Simulation summary

With PBEsol+DMFT, we obtain for T′-phase CuLa2O4 (+1% biaxial strain in the (001) plane) (remark: doubtful: the run may have ended in a false, metastable or unconverged electronic or spin state) a largest paramagnetic-state d-shell local moment at long times of 0.132 μB, a largest unscreened (instantaneous) d-shell local moment of 0.706 μB and a m*/m_band of 1.345. Calculations on hexagonal Ca3N2 (P6_3/mmc) with r2SCAN yield an ε_s of 18. With PBEsol, we obtain for Ca4Ag (I4/m) a ΔE_f of -0.1 eV per atom. With r2SCAN, we obtain for tetragonal W2SrSi2C (P4/mmm) a ΔE_f of -0.3 eV per atom. With PBEsol, we obtain for cubic Lu3MgO (Pm-3m) a B_0 of 81 GPa. With Stillinger-Weber (force field), we obtain for rhombohedral Cd7S2Se2Te3 (R3m) an average volume per atom of 29 Å³/atom. Calculations on tetragonal Zr2HfAs4 (I-42d) with PET-OMAD-S (machine-learned potential) yield an aggregate shear-wave velocity V_S of 2.729 km/s and a Debye temperature from elastic constants of 340.5 K. With PET-OMAD-S (machine-learned potential), we obtain for rhombohedral Mo3Nb2 (R-3m) (at 4 GPa) (remark: without LO-TO splitting) a highest optical phonon frequency at Γ of 245 1/cm. Calculations on orthorhombic Bi2In2PdAg (F222) with PET-OMat-S (machine-learned potential) yield a wavenumber of the lowest-lying optical phonon at the Brillouin zone centre (negative if imaginary) of 45.03 1/cm. With PET-OMat-S (machine-learned potential), we obtain for trigonal SrSbBiO6 (P312) (+3% uniaxial strain along [11-20]) an average volume per atom of 16 Å³/atom. Calculations on tetragonal Mg2SeTe (P4/mmm) with LAK yield an energy difference ΔE with respect to the P3m1 phase of 180.9 meV per atom. With SCAN+rVV10, we obtain for FeRhCoSi (F-43m) a magnetic moment per atom of 1.4 μB per atom. Calculations on tetragonal ZnRh2TiLa (I-4m2) with r2SCAN yield an average volume per atom of 19 Å³/atom. Calculations on tetragonal AuPd3 (I4/mmm) (at 8 GPa) with LDA yield a calculated electronic band gap of 0.0 eV. Calculations on tetragonal CoCu2Ba2O2Se2 (I4/mmm) with r2SCAN (remark: doubtful: the run may have ended in a false, metastable or unconverged electronic or spin state) yield an average volume per atom of 18 Å³/atom. With SCAN, we obtain for trigonal SnAgCsCl6 (P312) (+6.75% shear strain between [11-20] and [1-100]) a calculated E_g (direct) of 2.213 eV. Calculations on tetragonal Ag4ZrMg3 (P4/mmm) with HSE06 yield a density of states N(E) averaged over approximately E_F ± 0.2 eV of 0.410 states/eV per atom, a VRH shear modulus G of 28.68 GPa, a Hill Young's modulus E_H of 76.15 GPa, an elastic modulus C11 of 131.0 GPa, an elastic modulus C12 of 22.60 GPa and an elastic modulus C13 of 66.40 GPa. Calculations on LuCoH6 (R-3m) with HSE06 yield a calculated electronic band gap of 2.2 eV. With HSE06+D3(BJ), we obtain for Zr2Pt2Se7Te (P3m1) a ΔE_f of -1.0 eV per atom. Calculations on rhombohedral Ga2Mg2BaLi2 (R-3m) with PBEsol yield an elastic modulus C33 of 65.72 GPa, an elastic modulus C44 of 14.11 GPa, a ν_H of 0.265, a polycrystalline longitudinal sound velocity of 4.014 km/s, an aggregate shear-wave velocity V_S of 2.271 km/s and a Debye temperature from elastic constants of 262.2 K. Calculations on monoclinic Ag4SiGeSe6 (Cm) with PBEsol yield a B_0 of 56 GPa. Calculations on Ni4BP (P4/mmm) with HSE06 yield a calculated electronic band gap of 0.0 eV. With PET-MAD-S 1.6 (machine-learned potential), we obtain for Mg2ZnO3 (I4/mmm) (-2.4% uniaxial strain along [110]) an isotropic average of the lattice thermal conductivity tensor at 300 K of 19.47 W m-1 K-1, a lattice contribution to the thermal conductivity normal to the c axis at 300 K of 21.95 W m-1 K-1 and an average κ_L at 300 K (isotopically pure) of 20.26 W m-1 K-1. With HSE06, we obtain for monoclinic TaWNb2C4 (Cm) a density of states N(E) averaged over approximately E_F ± 0.2 eV of 0.440 states/eV per atom.